Computed values

Hf3Zr2B4N [R3m]
functional: vdW-DF
remark: doubtful: it includes the strain energy of another functional's geometry
formation enthalpy: -0.8 eV/atom

macedonite (TiPbO3)
functional: PW91
remark: doubtful: it relaxed to a cell whose proportions differ from the given one's by over 8%
formation enthalpy: -2.4 eV/atom
experiment: formation enthalpy = -1198.7 kJ/mol (macedonite, 298.15 K)